compound & space group & method & formation energy from the elements [eV per atom] \\
\hline
Bi$_{2}$SbAsSe$_{2}$Te$_{4}$ & No. 6 & DFT (LDA) & -0.2 \\